DFT results

crystal	case	functional	remark	Hf-177 isotropic HFCC [MHz]	¹⁷⁷Hf dipolar HFC A_dip (A∥ = A_iso + 2A_dip) [MHz]
ferroelectric orthorhombic HfO2	yttrium incorporated on the hafnium sublattice (YHf), charge 0, spin 1/2, about C1 symmetry, nucleus: Hf with 7 O at 2.09 to 2.21 Å, 2.13 Å from the atom with the most spin	DD-PBE0 on HSE06 geometries	a lower, rearranged state exists; the defect's images may have set the spin's place; the electron may be partly the host's own; the isotropic part lacks core polarization	-15.8	-0.51